Computed values

the gas-phase dissociation SiHFClBr⁻ → SiHFCl + Br⁻ / ωB97M-V//ωB97X-D3(BJ) (remark: not checked against measurements) / E_diss at 0 K: 1.33 eV